Calculated properties

A neutral Ga vacancy (site 1 of 2) in Ga4GeSiO10 (space group P-1) (32-atom cell) was studied in PBEsol, where its total spin moment m<sub>s</sub> of the cell equals 3 μ_B and its largest on-site spin moment equals 0.649 μ_B.